First-principles data

## diamond-cubic Ge
PW91 results
remark: doubtful: it includes the strain energy of another functional's geometry
energy relative to the lonsdaleite phase: -16.88 meV atom⁻¹